compound, space group, system, method, remark, volume [Å³ per atom]
rhombohedral Ba₂BiTaO₆, "R-3, rhombohedral", uniaxial strain ε = -2% along [1-100], MACE-MPA-0 (machine-learned potential), "doubtful: the cells may differ in a second way, such as a distortion that only some of them made, so their differences needn't come from the stated change", 16.3